{"formula": "CrSb₃S₈", "sg": "R3̄m", "case": "neutral sulfur vacancy (V(S)) (next to 3 Sb), 24 atoms/cell", "xc": "r2SCAN+rVV10", "density of states within about 0.4 eV of the Fermi level [states/eV per atom]": 0.301, "spin polarisation near the Fermi level [%]": 13.39, "net spin moment of the cell [μB]": 3.028, "largest spin moment on one atom [μB]": 2.675}
{"formula": "Ti₂TaNbCo₁₂", "sg": "P4/mmm", "case": "titanium-site silver (Ag(Ti)), 1 out of 4", "xc": "MGGAC", "density of states within about 0.4 eV of the Fermi level [states/eV per atom]": 0.657, "spin polarisation near the Fermi level [%]": -80.99, "net spin moment of the cell [μB]": 21.4, "largest spin moment on one atom [μB]": 1.421}